Calculated properties

Compound & System & Functional & Remark & Result \\
\hline
SiH2CH3 adsorbed on Si-terminated CoSi2(111) precovered with 3.6 CO per nm² & 1.12 nm² cell & rev-vdW-DF2 & - & d_min(Si–Co), adsorbate Si to surface Co 2.26 Å; shortest Si(adsorbate)–Si(surface) bond length 2.50 Å; d_min(H–Si), adsorbate H to surface Si 1.71 Å; C-H bond length of the adsorbed species 1.10 Å; C-Si bond length of the adsorbed species 1.88 Å; r_max(Si–H), adsorbate-internal bonds 1.67 Å \\
SiCH3 on Co/Si-terminated CoSi(100) with 6.8 preadsorbed N atoms/nm² & lateral cell area: 1.17 nm² & rev-vdW-DF2 & the surface itself rearranges; the layer rearranges into a lower form than its reference; may include a further rebuilding of the surface & d_min(Si–Co), adsorbate Si to surface Co 2.34 Å; shortest Si(adsorbate)–Si(surface) bond length 2.44 Å; C-H bond length of the adsorbed species 1.10 Å; C-Si bond length of the adsorbed species 1.88 Å \\